First-principles data

Q: What does transition-state theory on r²SCAN+rVV10 (no better than guessing on published processes) give for the initial uptake of HfCl4 after the inhibitor acetylacetone (enol) (100 Pa; a layer with a one-molecule gap in each cell wherever it stays) on bare TiN(100) vs. amorphous SiO2 (4.1 OH nm⁻²) (p_precursor = 10 Pa) (remark: this method missed its lab check on sticking probabilities; first steps on ideal surfaces, not a film's selectivity; one patch of a glass that a learned potential made; the slab has a lower form; this approach missed its lab check on selectivity; uptake on TiN(100) is rough)?
A: The orders of magnitude in uptake-rate ratio, TiN(100) over SiO2, at 150 °C is 0.0, the orders of magnitude in uptake-rate ratio, TiN(100) over SiO2, at 250 °C is 0.0 and the orders of magnitude in uptake-rate ratio, TiN(100) over SiO2, at 350 °C is 0.0.